1. initially bare monoclinic HfO2(-111), then modified (O replaced by 2 Br: 0.8 per nm²), recoil ejection of HfBr from the surface, kick along the outward normal to the group HfBr as a whole with ligands that it shared with its neighbours, which has 6 Hf-O and 1 Br-Hf bonds to the surface and whose Hf lies 2.67 Å below the highest atom, 1.31 nm² cell at 0 K: r2SCAN+rVV10 on r2SCAN geometries (remark: not checked against measurements) ΔE for removal of neutral HfBr to infinity (all atoms frozen) 22.17 eV